Simulation summary

Task: estimate the r2SCAN result for antimony at the sulfur position (next to 4 Cd) in trigonal ZnCd5S3Se3 [P3m1] (1 of 9 replaced).
Answer: unit-cell edge length a 4.195 angstrom, c lattice constant 20.93 angstrom, average bond length at the dopant site (4 nearest neighbors) 2.744 angstrom and relative change in volume per atom 1.677 %

Q: What does LDA give for a neutral carbon interstitial in cubic Ti2C (24-atom supercell, C-rich conditions) (remark: doubtful: it includes the strain energy of another functional's geometry)?
A: The defect formation enthalpy ΔHf is -2.04 eV.

Q: What does PBE give for trigonal ZnSiN2 (11-20) [P3m1] (slab thickness = 9.2 Å)?
A: The CBM depth below vacuum is 4.10 eV.

Q: What does optB88-vdW give for monoclinic AgP2BiSe6 [P21] (remark: doubtful)?
A: The me* is 1.06 m_0.